Computed values

Rh2Pt3 in I4/mmm, No. 139, (110)-oriented surface, film 7.7 angstroms in thickness by HISS => electronic density of states near the Fermi level (within about 0.2 eV) 0.838 states/eV per atom
MgRh3Zn2O8 in R-3m, No. 166, neutral Mg antisite on the Rh site (MgRh), 28 atoms per supercell, pure elements as reference by hybrid DFT (HSE06) (remark: doubtful: it includes the strain energy of another functional's geometry) => E_f -2.31 eV
ZrFeNiSi2 in I-4m2, No. 119, (100)-oriented surface, film 3.7 angstroms in thickness by DFT (r2SCAN) => work function 4.31 eV
Ca3CuRhO6 in C2/c, No. 15, neutral Rh antisite on the Ca site (RhCa) (site 2 of 2), 44-atom supercell by DFT (PBEsol) (remark: doubtful: the moment doesn't fit the electron count, so bands are partly filled on this k-mesh) => net spin magnetization integrated over the cell 2.786 μB, largest local spin magnetic moment μ_spin 0.680 μB